Simulation summary

When Pt_{Ga} in monoclinic Al7GaN8 (space group Cm) (an ordered alloy) is calculated with r2SCAN, the nearest-neighbour Pt–N distance, charge state 0 is 2.11 angstrom, the displacement of Pt from the lattice site in charge state 0 is 0.05 angstrom, the nearest-neighbour Pt–N distance, charge state -1 is 2.06 angstrom, the displacement of Pt from the lattice site in charge state -1 is 0.29 angstrom, the nearest-neighbour Pt–N distance, charge state -2 is 2.06 angstrom and the displacement of Pt from the lattice site in charge state -2 is 0.50 angstrom.